Os2La3N6 (space group I4/mmm, No. 139)
functional: r2SCAN
V/N: 14.0 Å3/atom

Ta3GdO9 (space group P321, No. 150)
functional: PBE
ρ: 7.79 g/cm^3
E_hull (compound itself excluded from the hull): 48 meV/atom
atomisation energy per atom: 7.30 eV/atom

Be3TcW2 (space group P63/mmc, No. 194)
functional: r2SCAN
theoretical Eg: 0.00 eV

ReIn6O12 (space group R-3, No. 148)
functional: r2SCAN
ρ: 7.58 g/cm^3
E_hull (compound itself excluded from the hull): 43 meV/atom
atomisation energy per atom: 4.74 eV/atom

FeSr4O5 (space group Immm, No. 71)
functional: r2SCAN+U
ρ: 5.06 g/cm^3
E_hull (compound itself excluded from the hull): 15 meV/atom

Ca4NiO5 (space group P21/m)
functional: r2SCAN+U
remark: the magnetic order is undecided
maximum local moment m_max: 1.71 Bohr magnetons
saturation magnetisation μ_0M_s: 0.18 T
ferromagnetic stabilization energy relative to the lowest competing magnetic order: 0.0 meV per magnetic atom

Ga4MnN5 (space group I-4, No. 82)
functional: PBE
maximum local moment m_max: 3.08 Bohr magnetons
saturation magnetisation μ_0M_s: 0.39 T
absolute value of the spin polarization at EF: 100 %
ferromagnetic stabilization energy relative to the lowest competing magnetic order: 34 meV per magnetic atom

olivine-type sodium tetrachlorozincate
functional: r2SCAN+rVV10
theoretical Eg: 5.29 eV

ordered Mg0.5Zn0.5Mn2As2 (space group I-42m, No. 121)
functional: r2SCAN
total magnetic moment per atom: 0.00 μB per atom

RbAlC (space group C2/m)
functional: r2SCAN+rVV10
heat of formation: 0.33 eV/atom

Ni3Cu2Na5O10 (space group C2/m, No. 12)
functional: r2SCAN+U
ρ: 4.63 g/cm^3

NiYSr8 (space group P-3m1, No. 164)
functional: r2SCAN
heat of formation: -0.06 eV/atom

Rb2TiI6 (space group Fm-3m)
functional: an optimally tuned hybrid with spin-orbit coupling
theoretical Eg: 2.54 eV

IrSeBr (space group C2/m, No. 12)
functional: r2SCAN+D4
ρ: 8.47 g/cm^3
E_hull (compound itself excluded from the hull): 41 meV/atom

K2Mn3P3 (space group Imm2)
functional: r2SCAN
heat of formation: -0.49 eV/atom

NaPrTe2 (space group Fd-3m)
functional: PBE
remark: 4f moments left out
total magnetic moment per atom: 0.00 μB per atom

AgBaH3 (space group Pm-3m, No. 221)
functional: HSE06
theoretical Eg: 0.00 eV

YEuNaF6 (space group P3, No. 143)
functional: HSE06
Heyd–Scuseria–Ernzerhof (HSE06) energy gap Eg: 3.21 eV

Ga2SeS2 (space group Imm2, No. 44)
functional: r2SCAN+rVV10
V/N: 22.4 Å3/atom

Fe2TaSi (space group Fm-3m)
functional: PBE
maximum local moment m_max: 0.90 Bohr magnetons
saturation magnetisation μ_0M_s: 0.00 T
absolute value of the spin polarization at EF: 0.0 %
ferromagnetic stabilization energy relative to the lowest competing magnetic order: -20 meV per magnetic atom

NbTeIBr2 (space group P2/c, No. 13)
functional: r2SCAN+rVV10
total magnetic moment per atom: 0.00 μB per atom

AgLuSrTe3 (space group Cmcm, No. 63)
functional: r2SCAN
ρ: 6.84 g/cm^3
E_hull (compound itself excluded from the hull): 22 meV/atom
atomisation energy per atom: 3.98 eV/atom

CuSrBa3O5 (space group Cmcm, No. 63), compare: mixture
functional: LDA
volume V calculated within the local density approximation (LDA): 17.53 Å3/atom
LDA formation energy: -2.496 eV/atom
largest atomic magnetic moment in the local density approximation: 0.00 Bohr magnetons

AuCuRb2Cl6 (space group I4/mmm, No. 139)
functional: HSE06
theoretical smallest direct band-gap energy Eg,dir: 0.69 eV